## IrNb3S8 (space group C2/m, No. 12)
r²SCAN+rVV10 results
electrons per atom (filled shells, Ir 5d): 7.5
band centre from the Fermi level (filled shells, Ir 5d): -3.86 eV
electrons per atom (filled shells, Nb 4d): 3.9
electrons per atom (filled shells, S 3p): 4.4
band centre from the Fermi level (filled shells, S 3p): -3.83 eV

## C19H17ClO2 (space group P-1, No. 2)
r²SCAN+rVV10 results
electrons per atom (filled shells, C 2p): 2.8
band centre from the valence band top (filled shells, C 2p): -4.96 eV
electrons per atom (filled shells, H 1s): 0.7
band centre from the valence band top (filled shells, H 1s): -5.60 eV
electrons per atom (filled shells, O 2p): 4.4
band centre from the valence band top (filled shells, O 2p): -4.32 eV

## ZrNi5P2 (space group Immm, No. 71)
r2SCAN results
electrons per atom (filled shells, Zr 4d): 3.1
band centre from the Fermi level (filled shells, Zr 4d): -3.07 eV
electrons per atom (filled shells, Ni 3d): 8.8
band centre from the Fermi level (filled shells, Ni 3d): -2.40 eV
electrons per atom (filled shells, P 3p): 3.8
band centre from the Fermi level (filled shells, P 3p): -5.78 eV

## KBaAsO4 (space group Pnma, No. 62)
r2SCAN results
electrons per atom (filled shells, As 4p): 1.2
band centre from the valence band top (filled shells, As 4p): -3.79 eV
electrons per atom (filled shells, O 2p): 5.1
band centre from the valence band top (filled shells, O 2p): -1.54 eV

## Mg2Cu3P (space group P6_3/mmc, No. 194)
r2SCAN results
electrons per atom (filled shells, Cu 3d): 9.8
band centre from the Fermi level (filled shells, Cu 3d): -3.91 eV
electrons per atom (filled shells, P 3p): 4.5
band centre from the Fermi level (filled shells, P 3p): -4.86 eV

## Nb3MnRu4 (space group Pmmm, No. 47)
r2SCAN results
electrons per atom (filled shells, Nb 4d): 4.0
band centre from the Fermi level (filled shells, Nb 4d): -3.60 eV
electrons per atom (filled shells, Mn 3d): 5.5
band centre from the Fermi level (filled shells, Mn 3d): -3.11 eV
electrons per atom (filled shells, Ru 4d): 7.3
band centre from the Fermi level (filled shells, Ru 4d): -3.32 eV

## ScHf2Co2 (space group P4/mbm, No. 127)
r2SCAN results
electrons per atom (filled shells, Sc 3d): 1.8
band centre from the Fermi level (filled shells, Sc 3d): -1.65 eV
electrons per atom (filled shells, Hf 5d): 3.2
band centre from the Fermi level (filled shells, Hf 5d): -2.10 eV
electrons per atom (filled shells, Co 3d): 7.9
band centre from the Fermi level (filled shells, Co 3d): -2.02 eV

## LiCoF4 (space group P2_1/c, No. 14)
r²SCAN+U results
electrons per atom (filled shells, Co 3d): 6.6
band centre from the valence band top (filled shells, Co 3d): -4.16 eV
electrons per atom (filled shells, F 2p): 5.7
band centre from the valence band top (filled shells, F 2p): -2.09 eV

## KTa3O6(TeO3)2 (space group Pbcm, No. 57)
r2SCAN results
electrons per atom (filled shells, Te 5p): 1.8
band centre from the valence band top (filled shells, Te 5p): -4.18 eV
electrons per atom (filled shells, O 2p): 4.9
band centre from the valence band top (filled shells, O 2p): -2.48 eV

## BaMn(BO3)2 (space group R-3)
r²SCAN+U results
electrons per atom (filled shells, Ba 5p): 5.9
band centre from the valence band top (filled shells, Ba 5p): -10.18 eV
electrons per atom (filled shells, Mn 3d): 4.8
band centre from the valence band top (filled shells, Mn 3d): -3.89 eV
electrons per atom (filled shells, B 2p): 1.0
band centre from the valence band top (filled shells, B 2p): -4.38 eV

## Al3O3N (space group R-3m)
r2SCAN results
electrons per atom (filled shells, Al 3p): 0.7
band centre from the valence band top (filled shells, Al 3p): -4.30 eV
electrons per atom (filled shells, O 2p): 5.2
band centre from the valence band top (filled shells, O 2p): -4.17 eV
electrons per atom (filled shells, N 2p): 4.7
band centre from the valence band top (filled shells, N 2p): -1.37 eV

## La3Pd2Au3 (space group Cmcm)
r2SCAN results
electrons per atom (filled shells, La 5d): 2.1
band centre from the Fermi level (filled shells, La 5d): -2.56 eV
electrons per atom (filled shells, La 4f): 0.2
band centre from the Fermi level (filled shells, La 4f): -2.52 eV
electrons per atom (filled shells, Pd 4d): 9.3
band centre from the Fermi level (filled shells, Pd 4d): -3.08 eV

## CsLuCuTe3 (space group P21/m)
r²SCAN+rVV10 results
electrons per atom (filled shells, Cs 5p): 6.0
band centre from the Fermi level (filled shells, Cs 5p): -8.64 eV
electrons per atom (filled shells, Lu 5d): 2.0
electrons per atom (filled shells, Lu 4f): 14
band centre from the Fermi level (filled shells, Lu 4f): -4.65 eV
electrons per atom (filled shells, Cu 3d): 9.7

## Zr3Rh2PtZn3 (space group P-62m)
r2SCAN results
electrons per atom (filled shells, Zr 4d): 3.2
band centre from the Fermi level (filled shells, Zr 4d): -2.40 eV
electrons per atom (filled shells, Rh 4d): 8.4
band centre from the Fermi level (filled shells, Rh 4d): -2.98 eV
electrons per atom (filled shells, Pt 5d): 9.2
band centre from the Fermi level (filled shells, Pt 5d): -3.67 eV

## HfOs2 (space group P6_3/mmc, No. 194)
r2SCAN results
electrons per atom (filled shells, Hf 5d): 3.0
band centre from the Fermi level (filled shells, Hf 5d): -2.90 eV
electrons per atom (filled shells, Os 5d): 6.9
band centre from the Fermi level (filled shells, Os 5d): -3.57 eV

## C5H8O5Zn (space group P21/c)
r²SCAN+rVV10 results
electrons per atom (filled shells, O 2p): 4.8
band centre from the valence band top (filled shells, O 2p): -3.53 eV

## LiSbS2 (space group C2/c, No. 15)
r2SCAN results
electrons per atom (filled shells, Sb 5s): 1.8
band centre from the valence band top (filled shells, Sb 5s): -8.88 eV
electrons per atom (filled shells, Sb 5p): 2.4
electrons per atom (filled shells, S 3p): 4.8
band centre from the valence band top (filled shells, S 3p): -3.20 eV

## Mn2Ta2O7 (space group C2/m, No. 12)
r²SCAN+U results
electrons per atom (filled shells, Mn 3d): 5.1
band centre from the valence band top (filled shells, Mn 3d): -2.17 eV
electrons per atom (filled shells, Ta 5d): 2.4
band centre from the valence band top (filled shells, Ta 5d): -4.73 eV
electrons per atom (filled shells, O 2p): 5.0
band centre from the valence band top (filled shells, O 2p): -3.60 eV

## NaSn2Sb2 (space group R-3m, No. 166)
r²SCAN+rVV10 results
electrons per atom (filled shells, Sn 5s): 1.6
band centre from the Fermi level (filled shells, Sn 5s): -6.67 eV
electrons per atom (filled shells, Sn 5p): 2.4
electrons per atom (filled shells, Sb 5s): 1.7
band centre from the Fermi level (filled shells, Sb 5s): -8.83 eV
electrons per atom (filled shells, Sb 5p): 3.6

## KNaNp2Br8 (space group P-1, No. 2)
r²SCAN+U results
electrons per atom (filled shells, K 3p): 6.0
band centre from the valence band top (filled shells, K 3p): -12.84 eV
electrons per atom (filled shells, Np 6d): 1.6
electrons per atom (filled shells, Np 5f): 4.2
band centre from the valence band top (filled shells, Np 5f): -0.50 eV
electrons per atom (filled shells, Br 4p): 5.4

## CaLa2Pd (space group Cmcm)
r2SCAN results
electrons per atom (filled shells, La 5d): 2.4
band centre from the Fermi level (filled shells, La 5d): -1.22 eV
electrons per atom (filled shells, La 4f): 0.1
band centre from the Fermi level (filled shells, La 4f): -1.59 eV
electrons per atom (filled shells, Pd 4d): 9.3
band centre from the Fermi level (filled shells, Pd 4d): -3.36 eV

## Li6Mn5SbO12 (space group C2, No. 5)
r²SCAN+U results
electrons per atom (filled shells, O 2p): 5.2
band centre from the valence band top (filled shells, O 2p): -4.12 eV

## MgPd2Cu (space group Fm-3m)
r2SCAN results
electrons per atom (filled shells, Pd 4d): 9.6
band centre from the Fermi level (filled shells, Pd 4d): -3.03 eV
electrons per atom (filled shells, Cu 3d): 9.8
band centre from the Fermi level (filled shells, Cu 3d): -2.25 eV

## CaPbTi2O6 (space group Amm2)
r2SCAN results
electrons per atom (filled shells, O 2p): 5.0
band centre from the valence band top (filled shells, O 2p): -2.48 eV

## Sr2CuAu3Sn4 (space group P-4m2, No. 115)
r2SCAN results
electrons per atom (filled shells, Sn 5p): 3.2
band centre from the Fermi level (filled shells, Sn 5p): -2.92 eV

## C5H12ClNO2 (space group P2_1, No. 4)
r²SCAN+rVV10 results
electrons per atom (filled shells, N 2p): 3.9
band centre from the valence band top (filled shells, N 2p): -6.96 eV
electrons per atom (filled shells, Cl 3p): 5.7
band centre from the valence band top (filled shells, Cl 3p): -0.39 eV

## Tl3ScPu2Se6 (space group C2/m)
r²SCAN+rVV10 results
electrons per atom (filled shells, Tl 6s): 1.9
band centre from the valence band top (filled shells, Tl 6s): -4.79 eV
electrons per atom (filled shells, Tl 6p): 0.9
electrons per atom (filled shells, Sc 3d): 1.6
electrons per atom (filled shells, Pu 6d): 2.0
electrons per atom (filled shells, Pu 5f): 5.3

## AgAu6Sn (space group P-6m2)
r2SCAN results
electrons per atom (filled shells, Ag 4d): 9.9
band centre from the Fermi level (filled shells, Ag 4d): -4.62 eV
electrons per atom (filled shells, Au 5d): 9.7
band centre from the Fermi level (filled shells, Au 5d): -4.54 eV
electrons per atom (filled shells, Sn 5s): 1.7
band centre from the Fermi level (filled shells, Sn 5s): -7.57 eV

## EuV2O6 (space group C2/m)
r2SCAN results
electrons per atom (filled shells, Eu 5d): 0.9
band centre from the Fermi level (filled shells, Eu 5d): -5.20 eV
electrons per atom (filled shells, Eu 4f): 6.5
band centre from the Fermi level (filled shells, Eu 4f): -0.62 eV
electrons per atom (filled shells, V 3d): 2.9
band centre from the Fermi level (filled shells, V 3d): -5.55 eV

## K3Y2PuSe6 (space group C2/m, No. 12)
r²SCAN+rVV10 results
electrons per atom (filled shells, Se 4p): 4.8
band centre from the valence band top (filled shells, Se 4p): -2.37 eV

## EuCdSn (space group P63mc)
r2SCAN results
electrons per atom (filled shells, Sn 5s): 1.4
band centre from the Fermi level (filled shells, Sn 5s): -7.57 eV
electrons per atom (filled shells, Sn 5p): 3.4
band centre from the Fermi level (filled shells, Sn 5p): -2.26 eV

## Li3NpSb2Se6 (space group C2/m)
r2SCAN results
electrons per atom (filled shells, Np 6d): 1.9
electrons per atom (filled shells, Np 5f): 4.2
band centre from the valence band top (filled shells, Np 5f): -0.34 eV
electrons per atom (filled shells, Sb 5s): 2.0
band centre from the valence band top (filled shells, Sb 5s): -8.38 eV
electrons per atom (filled shells, Sb 5p): 2.3